Computed values

Within r2SCAN+rVV10, AlO5Ti2 (Cmcm) is found to have an E_f of -3.31 eV per atom.